Simulation summary

Within r2SCAN, the orthorhombic Ni3Sc (110) surface [No. 26] is found to have an electron work function of 3.6 eV.

the L10-ordered GaMn (110) surface was studied in r2SCAN, where its electron work function equals 4.4 eV.